Computed values

zinc-blende GaAs (F-43m, #216), V_As defect, charge +2, spin 1/2, about C3v symmetry, nucleus: As with 4 Ga at 2.41 to 2.48 Å, 2.41 Å from the atom with the most spin, mean of 3 alike | DD-PBE0 on HSE06 geometries (remark: this charge is never the stable one) | ⁷⁵As NQCC 36.9 MHz | Voronoi spin population of the atom 0.017 electrons
dimerized Si(100) (2×1) with a monolayer of H, one on each dimer atom, B atom (in B2H5; bonded to 4 H and B) of the adsorbed product of the step Si-H* + B2H6 → Si-B2H5* + H2, 0.85 nm⁻² coverage | r2SCAN+rVV10 (remark: the product may have lower forms) | smallest bonded B–H distance 1.19 angstrom | largest bonded B–H distance 1.32 angstrom | d_B-B 1.76 angstrom | height h above the top non-H atom of the adsorbate-free slab 2.3 angstrom
amorphous In-Zn oxide (In:Zn = 1:2), O atom (bonded to 1 In and 3 Zn; 2.63 Å from the defect) at an O vacancy (charge 0; the missing O was bonded to 1 In and 3 Zn; nearest metals In at 1.3 Å, Zn at 1.7 Å, Zn at 2.4 Å, Zn at 2.6 Å and Zn at 3.5 Å) | HSE06 on r2SCAN geometries (remark: such values missed their lab check; a learned potential made the glass) | ¹⁷O NMR quadrupolar coupling parameter C_Q -0.79 MHz
indium zinc oxide (amorphous, 1 In per 5 Zn), O vacancy (charge +1; the missing O was bonded to 4 Zn; nearest metals Zn at 1.8 Å, Zn at 2.1 Å, Zn at 2.3 Å, Zn at 2.6 Å and Zn at 3.6 Å) | DFT (r2SCAN) (remark: not checked against measurements; a learned potential made the glass; it may ionize in a larger cell; this form is never the stable one in HSE06) | second-moment width √M_2 of the full In, Ga and H ESR hyperfine envelope 6.5 mT | second-moment width √M_2 of the full In, Ga and H ESR hyperfine envelope omitting the nucleus with the largest share of M_2 4.3 mT | spin participation ratio (as a fraction of a cell of about 150 atoms) 0.093
reaction TiI4* + SiCl3* → TiI3* + SiCl3I* on Si-terminated C49-TiSi2(021) (axes a < c < b) | rev-vdW-DF2 (remark: this method missed its lab check; the surface itself rearranges; close to its periodic image, so may depend on the cell's size; further bonds break past the saddle) | activation barrier from reactants adsorbed at infinite separation 0.94 eV
α-cristobalite SiO2(101) surface with a single-silanol density of 4.9 nm⁻², reaction O-ZrCl3* + H2O + H2O → O-ZrCl2(OH)* + HCl + H2O (co-reactant's ligand exchange; following O-H* + ZrCl4 → O-ZrCl3* + HCl; the grafted Zr is bonded to one O and one OH of the surface), surface supercell of 1.63 nm² | transition-state theory on RPBE//r2SCAN+rVV10 (remark: r2SCAN+rVV10 missed its lab check on barriers; the products lie above the transition state) | log k (base 10, s⁻¹) referenced to the adsorbed state, T = 100 °C 3.3 | log k (base 10, s⁻¹) referenced to the adsorbed state, T = 200 °C 5.6 | log k (base 10, s⁻¹) referenced to the adsorbed state, T = 300 °C 7.0 | log k (base 10, s⁻¹) referenced to the adsorbed state, T = 400 °C 8.1
indium zinc oxide (amorphous, 1 In per 3 Zn), In atom (neighbours O at 2.10, 2.10, 2.12, 2.21 and 2.27 Å; nearest metal Zn at 3.26 Å; 2.6 Å from the defect) at an O vacancy (charge +1; the missing O was bonded to 2 In and 2 Zn; nearest metals In at 1.8 Å, Zn at 2.3 Å, In at 2.6 Å, Zn at 3.2 Å and Zn at 3.3 Å) | LAK on r2SCAN geometries (remark: a learned potential made the glass; it may ionize in a larger cell; this form is never the stable one in HSE06) | s-orbital spin population in the atom's PAW sphere 0.001 electrons | p-orbital spin population in the atom's PAW sphere 0.001 electrons | atomic d spin population ρ_d within the PAW radius 0.004 electrons
short-circuited SrNbO3(001)/wurtzite Al0.67Sc0.33N(0001)/SrNbO3(001) capacitor with NbO2-terminated electrodes, 8 cation planes thick, ordered alloy with zigzag chains of the rarer cation, cubic perovskite SrNbO3 strained to fit the film, abrupt single-domain model, polarity named as it started, at the interface that the polarization points away from | r2SCAN+rVV10 (remark: not checked against measurements; the film didn't stay uniform, so its phase and any polarization are only the starting ones) | 2D density of Al(film)···Nb(electrode) close contacts 9.6 per nm² | length of the shortest contact between aluminum in the film and niobium in the electrode 2.96 angstrom | average Al(film)–Nb(electrode) contact distance 3.21 angstrom | 2D density of Sc(film)···Nb(electrode) close contacts 8.4 per nm² | length of the shortest contact between scandium in the film and niobium in the electrode 3.02 angstrom | average Sc(film)–Nb(electrode) contact distance 3.41 angstrom
the gas-phase dissociative electron attachment e⁻ + WF2(OH) → WF(OH)⁻ + F | CCSD(T)//ωB97X-D3(BJ) (remark: not checked against measurements; a ground state's spin is unsure) | thermodynamic energy threshold E_thr at 0 K 4.43 eV
gas-phase reaction Si(OEt)4 → Si(OEt)3 + OEt | CCSD(T)//PBE0-D3(BJ) (remark: not checked against measurements) | bond dissociation energy at 298 K (as an enthalpy) 528.6 kJ mol⁻¹
K at the Σ9 (221)[1-10] symmetric tilt grain boundary in fcc Au, one solute atom per 0.77 nm² | RPBE (remark: only its sign in r2SCAN was checked against measurements) | Rice-Wang embrittlement energy per solute atom, signed negative for embrittlers and positive for cohesion enhancers, solute not redistributed after cleavage -1.05 eV
fourth transition state in the aqueous cleavage of the B-N bond of B(OH)2-NHBH2 (a cluster model of boron nitride) by HF with H3O⁺, 3 further explicit waters, etchant at 1 mol/L, its parts already together, associative path; at this point: B-N breaks and H transfer | B3LYP-D4/C-PCM | B(central)–N(leaving) bond length 2.042 angstrom | imag. freq. (abs. value) 324 cm⁻¹
amorphous Si3N4 surface with 4.3 NH2 nm⁻² and 4.3 NH nm⁻², reaction CHO2* + H2O → HCOOH + OH* at a full inhibitor layer of HCOOH (bound by HCOOH + NH2* → CHO2* + NH3; 4.3 per nm²), supercell area of 1.16 nm² | optB88-vdW//r2SCAN+rVV10 (remark: r2SCAN+rVV10 missed its lab check on layers' densities and losses; its edge-sharing tetrahedra may be unusually reactive; one patch of a glass that a learned potential made; the slab has a lower form) | activation barrier relative to the adsorbed state 0.78 eV | E_TS relative to the separated reactants 0.28 eV | energy of the adsorbed products relative to the separated reactants -0.22 eV | reaction energy from the separated reactants to the separated products -0.07 eV | E_des of the gaseous product 0.15 eV
reaction MoO2(acac)2(g) + Zn(C2H5)2(g) → Mo(s) + Zn(g) + CHCCCH(g) + 2 C2H4(g) + 6 CO(g) + 7 H2(g), acac: acetylacetonate | r2SCAN+rVV10//rev-vdW-DF2 (remark: this method missed its lab check, putting depositions too far uphill) | reaction energy (electronic) 19.07 eV | ΔG at 200 °C with each gas at 1 bar 7.01 eV | ΔG at 300 °C with each gas at 1 bar 4.91 eV | ΔG at 400 °C with each gas at 1 bar 2.81 eV
indium gallium oxide (amorphous, 1 In per 1 Ga), O atom (bonded to 2 In and 2 Ga; 3.29 Å from the defect) at an O vacancy holding one H (charge -1; as H on metal; the missing O was bonded to 3 In and 1 Ga; nearest metals Ga at 1.7 Å, In at 1.8 Å, In at 2.5 Å, Ga at 3.6 Å and Ga at 3.7 Å) | HSE06 on r2SCAN geometries (remark: such values missed their lab check; a learned potential made the glass; metals trap two of the electrons, and in HSE06 such forms are almost never as stable as charge +1) | ¹⁷O NMR quadrupolar coupling parameter C_Q 2.56 MHz
gas-phase reaction B(OMe)3 + H2S → B(OMe)2(SH) + MeOH | ωB97M(2)//PBE0-D3(BJ) (remark: not checked against measurements; the barrier from the reactants' complex may be much higher) | H_TS − ΣH(separated reactants) at 298 K, one step 120.8 kJ mol⁻¹